Calculated properties

GaSbO4 (space group I41md) was studied in r²SCAN, where its switching barrier upper bound equals 363 meV/atom, its polar well depth upper bound equals 233 meV/atom, its ideal switching field upper bound equals 133 MV/cm and its non-polar reference's energy above the crystal equals 233 meV/atom.